When a boron substitutional on carbon next to a vacant carbon site (BC–VC) in 4H-SiC (most stable configuration on the diffusion path) is calculated with hybrid DFT (HSE06) (remark: a rival form or path lies close; not checked against measurements), the relaxation volume ΔV_rel of the -1 charge state, Fermi energy at the valence band edge is 2.6 Å^3 and the V_rel (q = -1, EF = CBM) is 2.2 Å^3.